Simulation summary

compound; system; functional; remark; result
amorphous InGaZnO4 generated with a cooling rate of 3 K/ps; "O atom (neighbours Zn at 1.84 Å (which has 4 O), Ga at 1.88 Å (5 O), In at 2.14 Å (6 O); 2.32 Å from the defect) at an O vacancy (charge 0; the missing O was bonded to 1 In, 1 Ga and 2 Zn; nearest metals Ga at 1.6 Å, Zn at 1.9 Å, Zn at 2.5 Å, In at 2.5 Å and Ga at 3.5 Å), broadening of 1 eV, energy axis shifted so the ZnO peak matches experiment"; r2SCAN with a full core hole; "such values missed their lab check; a learned potential made the glass"; "onset of the O K-edge absorption (where the cross-section reaches 0.25 Mb) 531.58 eV; centroid of the O K-edge absorption (over 528 to 548 eV) 539.02 eV; peak energy of the O K-edge absorption (1st of 4 peaks) 534.4 eV; peak energy of the O K-edge absorption (2nd of 4 peaks) 538.0 eV; peak energy of the O K-edge absorption (3rd of 4 peaks) 540.9 eV; peak energy of the O K-edge absorption (4th of 4 peaks) 546.5 eV"
amorphous ternary oxide containing indium and gallium in a mole ratio of 3 to 1; O atom (neighbours In at 2.13 Å (which has 5 O), In at 2.16 Å (6 O), In at 2.22 Å (5 O), In at 2.31 Å (6 O)), quenched sample no. 3, free of defects, convolved with a 1 eV broadening function, energies calibrated on the observed peak of ZnO; r2SCAN with half a core hole; "such values missed their lab check; a learned potential made the glass"; "onset of the O K-edge absorption (where the cross-section reaches 0.25 Mb) 531.52 eV; centroid of the O K-edge absorption (over 528 to 548 eV) 538.21 eV; peak energy of the O K-edge absorption (1st of 4 peaks) 533.5 eV; peak energy of the O K-edge absorption (2nd of 4 peaks) 535.8 eV; peak energy of the O K-edge absorption (3rd of 4 peaks) 539.5 eV; peak energy of the O K-edge absorption (4th of 4 peaks) 546.1 eV"
amorphous oxide with a metal composition of In:Ga:Zn = 2:1:1; O atom (neighbours Ga at 1.96 Å (which has 5 O), In at 2.03 Å (5 O), In at 2.18 Å (5 O), In at 2.35 Å (6 O)), quenched sample no. 1, free of defects, convolved with a 1 eV broadening function, energies calibrated on the observed peak of ZnO; LAK with a full core hole on r2SCAN geometries; "such values missed their lab check; a learned potential made the glass"; "onset of the O K-edge absorption (where the cross-section reaches 0.25 Mb) 531.72 eV; centroid of the O K-edge absorption (over 528 to 548 eV) 538.54 eV; peak energy of the O K-edge absorption (1st of 5 peaks) 532.9 eV; peak energy of the O K-edge absorption (2nd of 5 peaks) 534.8 eV; peak energy of the O K-edge absorption (3rd of 5 peaks) 537.1 eV; peak energy of the O K-edge absorption (4th of 5 peaks) 538.8 eV"
amorphous In-Zn oxide (In:Zn = 1:3); O atom (neighbours Zn at 1.99 Å (which has 5 O), Zn at 2.04 Å (4 O), Zn at 2.08 Å (4 O), In at 2.19 Å (6 O)), defect-free, quenched sample 4, 1 eV broadening, energy scale calibrated to ZnO's measured peak; LAK with a full core hole on r2SCAN geometries; "such values missed their lab check; a learned potential made the glass"; "onset of the O K-edge absorption (where the cross-section reaches 0.25 Mb) 531.54 eV; centroid of the O K-edge absorption (over 528 to 548 eV) 538.55 eV; peak energy of the O K-edge absorption (1st of 3 peaks) 533.3 eV; peak energy of the O K-edge absorption (2nd of 3 peaks) 536.9 eV; peak energy of the O K-edge absorption (3rd of 3 peaks) 545.1 eV"
amorphous oxide with a metal composition of In:Ga:Zn = 2:1:2; O atom (neighbours In at 2.08 Å (which has 5 O), Ga at 2.11 Å (5 O), In at 2.18 Å (5 O), In at 2.25 Å (6 O)), quenched sample no. 3, free of defects, convolved with a 1 eV broadening function, energies calibrated on the observed peak of ZnO; LAK with a full core hole on r2SCAN geometries; "such values missed their lab check; a learned potential made the glass"; "onset of the O K-edge absorption (where the cross-section reaches 0.25 Mb) 531.39 eV; centroid of the O K-edge absorption (over 528 to 548 eV) 538.17 eV; peak energy of the O K-edge absorption (1st of 2 peaks) 532.7 eV; peak energy of the O K-edge absorption (2nd of 2 peaks) 540.0 eV"
amorphous In-Ga-Zn oxide (In:Ga:Zn = 1:2:1); O atom (neighbours Ga at 1.82 Å (which has 4 O), Zn at 2.01 Å (5 O), In at 2.10 Å (6 O)), defect-free, quenched sample 3, 1 eV broadening, energy scale calibrated to ZnO's measured peak; LAK with a full core hole on r2SCAN geometries; "such values missed their lab check; a learned potential made the glass"; "onset of the O K-edge absorption (where the cross-section reaches 0.25 Mb) 531.89 eV; centroid of the O K-edge absorption (over 528 to 548 eV) 538.58 eV; peak energy of the O K-edge absorption (1st of 3 peaks) 533.3 eV; peak energy of the O K-edge absorption (2nd of 3 peaks) 536.0 eV; peak energy of the O K-edge absorption (3rd of 3 peaks) 538.2 eV"
amorphous oxide with a metal composition of In:Ga:Zn = 1:3:6; O atom (neighbours Ga at 1.89 Å (which has 4 O), Ga at 1.91 Å (4 O), Zn at 2.06 Å (5 O), Zn at 2.11 Å (4 O)), quenched sample no. 1, free of defects, convolved with a 1 eV broadening function, energies calibrated on the observed peak of ZnO; LAK with a full core hole on r2SCAN geometries; "such values missed their lab check; a learned potential made the glass"; "onset of the O K-edge absorption (where the cross-section reaches 0.25 Mb) 533.22 eV; centroid of the O K-edge absorption (over 528 to 548 eV) 538.47 eV; peak energy of the O K-edge absorption (the only peak) 535.5 eV"
amorphous In-Ga-Zn oxide (In:Ga:Zn = 5:1:3); random O atom, defect-free; r2SCAN with half a core hole; "such values missed their lab check; a learned potential made the glass"; "onset of the O K-edge absorption (where the cross-section reaches 0.25 Mb, with 1 eV broadening, calibrated to ZnO's measured peak, mean over the 3 sites where it's bonded to 2 In and 1 Zn) 531.03 eV; onset of the O K-edge absorption (where the cross-section reaches 0.25 Mb, with 1 eV broadening, calibrated to ZnO's measured peak, mean over the 7 sites where it's bonded to 2 In and 2 Zn) 531.69 eV; onset of the O K-edge absorption (where the cross-section reaches 0.25 Mb, with 1 eV broadening, calibrated to ZnO's measured peak, mean over the 4 sites where it's bonded to 3 In) 531.10 eV; onset of the O K-edge absorption (where the cross-section reaches 0.25 Mb, with 1 eV broadening, calibrated to ZnO's measured peak, mean over the 5 sites where it's bonded to 3 In and 1 Zn) 531.50 eV; centroid of the O K-edge absorption (over 528 to 548 eV, with 1 eV broadening, calibrated to ZnO's measured peak, mean over 32 sites) 538.59 eV; centroid of the O K-edge absorption (over 528 to 548 eV, with 1 eV broadening, calibrated to ZnO's measured peak, lowest of 32 sites) 537.92 eV"
amorphous In-Ga-Zn oxide (In:Ga:Zn = 1:1:4); "O atom (neighbours Ga at 1.89 Å (which has 4 O), Zn at 1.91 Å (4 O), In at 2.13 Å (5 O); 2.3 Å from the defect) at an O vacancy (charge +2; the missing O was bonded to 1 In, 1 Ga and 1 Zn; nearest metals In at 2.3 Å, Zn at 2.5 Å, Ga at 2.7 Å, In at 3.4 Å and In at 3.5 Å), 1 eV broadening, energy scale calibrated to ZnO's measured peak"; r2SCAN with a full core hole; "such values missed their lab check; a learned potential made the glass"; "onset of the O K-edge absorption (where the cross-section reaches 0.25 Mb) 531.63 eV; centroid of the O K-edge absorption (over 528 to 548 eV) 538.62 eV; peak energy of the O K-edge absorption (1st of 3 peaks) 534.3 eV; peak energy of the O K-edge absorption (2nd of 3 peaks) 536.6 eV; peak energy of the O K-edge absorption (3rd of 3 peaks) 544.6 eV"
amorphous Ga2O3 (a-Ga2O3); O atom (neighbours Ga at 1.85 Å (which has 4 O), Ga at 1.94 Å (4 O), Ga at 1.99 Å (5 O)), quenched sample no. 3, free of defects, convolved with a 1 eV broadening function, energies calibrated on the observed peak of ZnO; r2SCAN with half a core hole; "such values missed their lab check; a learned potential made the glass"; "onset of the O K-edge absorption (where the cross-section reaches 0.25 Mb) 532.96 eV; centroid of the O K-edge absorption (over 528 to 548 eV) 539.12 eV; peak energy of the O K-edge absorption (1st of 3 peaks) 535.1 eV; peak energy of the O K-edge absorption (2nd of 3 peaks) 537.6 eV; peak energy of the O K-edge absorption (3rd of 3 peaks) 540.1 eV"